Computed values

When TaMo3N4 (P2/m) (+2.25% uniaxial strain along [001], other dimensions held) is calculated with revTPSS, the density of states within about 0.2 eV of the Fermi energy is 0.506 states/eV per atom.

When rhombohedral CoNi$_{3}$Si$_{4}$ (cobalt nickel silicide) (No. 146) is calculated with DFT (LDA), the density of states within about 0.2 eV of the Fermi energy is 0.261 states/eV per atom.

When PtGe3Se3Te (P4/mmm) is calculated with DFT (PBEsol) (remark: doubtful), the density of states within about 0.2 eV of the Fermi energy is 0.250 states/eV per atom.

When trigonal Al$_{2}$GaN$_{2}$As (No. 156) is calculated with DFT (r2SCAN), the density of states within about 0.2 eV of the Fermi energy is 0.188 states/eV per atom.

We ran DFT (PBE) on monoclinic Co$_{2}$AgAl$_{3}$ intermetallic (No. 8) and found that its density of states within about 0.2 eV of the Fermi energy is 0.544 states/eV per atom.

When TaMo (Cmmm) (+1.2% shear strain between [100] and [010]) is calculated with DFT (LDA), the density of states within about 0.2 eV of the Fermi energy is 0.642 states/eV per atom, the mean Fermi speed is 7.225 10⁵ m/s, the strain energy per atom is 0.401 meV per atom and the σ$_{shear}$ is 0.654 GPa.

When ZrGa2-type TiAl$_{2}$ (+2.25% [001] uniaxial strain, lateral dimensions fixed) is calculated with DFT (PBEsol), the density of states within about 0.2 eV of the Fermi energy is 0.439 states/eV per atom, the strain energy per atom is 4.600 meV per atom and the σ (uniaxial, tension positive) is 4.224 GPa.

We ran AM05 on monoclinic Pt$_{3}$NiGe$_{2}$Si$_{2}$ (No. 6) (+1.6% equibiaxial strain in (010)) and found that its density of states within about 0.2 eV of the Fermi energy is 0.310 states/eV per atom.

We ran DFT (PBE) on β-NiZn (No. 221) and found that its density of states within about 0.2 eV of the Fermi energy is 0.598 states/eV per atom and its mean Fermi speed is 4.416 10⁵ m/s.

We ran DFT (PBE) on tetragonal BaSrTiRuO$_{6}$ (No. 99) and found that its density of states within about 0.2 eV of the Fermi energy is 0.388 states/eV per atom.

We ran rSCAN on NbMoSe3Te (P3m1) and found that its density of states within about 0.2 eV of the Fermi energy is 0.463 states/eV per atom.

When Cs2AgGaCl6 (P4/mmm) is calculated with DFT (PBE), the density of states within about 0.2 eV of the Fermi energy is 0.112 states/eV per atom.

We ran SCAN on monoclinic CdSb$_{4}$ (cadmium antimonide) (No. 14) and found that its density of states within about 0.2 eV of the Fermi energy is 0.079 states/eV per atom.

When tetragonal WNbC$_{2}$ (tungsten niobium carbide) (No. 123) (keeping the TaNbC$_{2}$ lattice) is calculated with DFT (PBEsol), the density of states within about 0.2 eV of the Fermi energy is 0.424 states/eV per atom, the mean Fermi speed is 7.819 10⁵ m/s, the G$_{VRH}$ is 184.0 GPa, the VRH Young's modulus is 459.4 GPa, the stiffness matrix element C11 is 527.2 GPa and the stiffness matrix element C12 is 253.8 GPa.

We ran DFT (r2SCAN) on CrN (P63/mmc) (on the lattice of MoN) (remark: doubtful) and found that its density of states within about 0.2 eV of the Fermi energy is 0.910 states/eV per atom.

When Nb3CrN4 (C2/m) is calculated with DFT (PBE) (remark: not the ground state), the density of states within about 0.2 eV of the Fermi energy is 0.496 states/eV per atom, the spin polarization near E$_{F}$ is 21.34 % and the largest atomic spin magnetic moment is 2.237 μB.

We ran revPBE on tetragonal NbCo$_{2}$Al intermetallic (No. 123) and found that its density of states within about 0.2 eV of the Fermi energy is 0.758 states/eV per atom and its mean Fermi speed is 3.722 10⁵ m/s.

We ran DFT (PBEsol) on rutile-type WO$_{2}$ (-1% equibiaxial strain in (110)) and found that its density of states within about 0.2 eV of the Fermi energy is 0.228 states/eV per atom and its average of the two in-plane principal stresses (tension taken as positive) is -8.483 GPa.

When orthorhombic ordered Hf$_{0.5}$Ti$_{0.5}$Se$_{2}$ (No. 65) is calculated with DFT (r2SCAN), the density of states within about 0.2 eV of the Fermi energy is 0.086 states/eV per atom.

We ran DFT (PBEsol) on orthorhombic AgInSn intermetallic (No. 44) and found that its density of states within about 0.2 eV of the Fermi energy is 0.394 states/eV per atom, its mean Fermi speed is 10.98 10⁵ m/s, its unscreened plasma energy averaged over polarisation directions is 8.508 eV and its ρ × λ (directional average) is 9.036 10⁻¹⁶ Ω m².

We ran DFT (PBEsol) on CoSe (P63/mmc) (-3.6% uniaxial strain along [0001]) and found that its density of states within about 0.2 eV of the Fermi energy is 0.899 states/eV per atom, its strain energy per atom is 11.76 meV per atom and its σ (uniaxial, tension positive) is -7.827 GPa.

When CoNiSi4 (P4/mmm) (-2.4% biaxial strain in the (001) plane) is calculated with DFT (PBE), the density of states within about 0.2 eV of the Fermi energy is 0.178 states/eV per atom, the strain energy per atom is 10.53 meV per atom and the average of the two in-plane principal stresses (tension taken as positive) is -5.361 GPa.

When tetragonal CoPdSi$_{2}$ (cobalt palladium silicide) (No. 123) is calculated with DFT (PBEsol), the density of states within about 0.2 eV of the Fermi energy is 0.642 states/eV per atom and the mean Fermi speed is 4.353 10⁵ m/s.

When monoclinic Pt$_{3}$NiGeSi$_{3}$ (No. 6) (+1% axial strain in the [100] direction) is calculated with RPBE, the density of states within about 0.2 eV of the Fermi energy is 0.276 states/eV per atom.